cubic K₃SbS₃ (P2₁3) | r2SCAN+rVV10 | magnetic moment per atom 0.00 μB per atom